{"formula": "BiSnSr2N", "sg": "P4/mmm", "xc": "r2SCAN+rVV10", "reflectance (450 nm) [%]": 48, "reflectance (550 nm) [%]": 50, "reflectance (633 nm) [%]": 57, "reflectance (650 nm) [%]": 58}
{"formula": "MnPbLi4O6", "sg": "C2", "xc": "r2SCAN+U", "bulk modulus [GPa]": 94}
{"formula": "Ga2FeZr8", "sg": "C2/m", "xc": "r2SCAN", "nearest neighbours (Zr–Fe) [Å]": 2.42, "nearest neighbours (Zr–Ga) [Å]": 2.80}
{"formula": "Bi3Ag25O18", "sg": "P-3", "xc": "r2SCAN", "electron density of states mass [m_e]": 0.96, "effective density of conduction states at 300 K [per cm³]": 2.4e+19, "distance to the next conduction band [eV]": 1.48, "hole mass [m_e]": 8.4, "hole density of states mass [m_e]": 7.6, "effective density of valence states at 300 K [per cm³]": 5.2e+20}
{"formula": "AcLaK2Te4", "sg": "P2/m", "xc": "r2SCAN+rVV10", "distance to the next valence band [eV]": 0.00}
{"formula": "Cs2PaI5F", "sg": "I4mm", "xc": "r2SCAN+rVV10", "nearest neighbours (Pa–F) [Å]": 2.06, "nearest neighbours (Pa–I) [Å]": 3.01, "nearest neighbours (Cs–I) [Å]": 4.09}
{"formula": "FeAl2S4", "sg": "I-42m", "xc": "r2SCAN", "distance to the next valence band of its spin [eV]": 0.97}
{"formula": "Zn2Ag4La", "sg": "I4/mmm", "xc": "r2SCAN", "reflectance (450 nm) [%]": 56, "reflectance (550 nm) [%]": 65, "reflectance (633 nm) [%]": 65, "reflectance (650 nm) [%]": 63}
{"formula": "MgSr4", "sg": "I4/mmm", "xc": "r2SCAN", "density [g/cm³]": 2.53}
{"formula": "NiPdPtAu", "sg": "P4mm", "xc": "r2SCAN", "interband ε2 (3 eV)": 11, "interband ε2 (5 eV)": 4.6}
{"formula": "ZnPt9Zr2", "sg": "P4/mmm", "xc": "r2SCAN", "quadrupole coupling size (Zn) [MHz]": 1.28, "highest NQR line (Zn) [MHz]": 0.384}
{"formula": "PbAtF", "sg": "P4/nmm", "xc": "r2SCAN shifted to the HSE06 gap + spin-orbit coupling", "refractive index at long wavelengths": 2.72, "electronic permittivity": 7.37, "refractive index at 589 nm": 3.23, "birefringence at long wavelengths": 0.459, "birefringence at 589 nm": 0.805, "onset of direct absorption at 1 per μm [eV]": 1.80}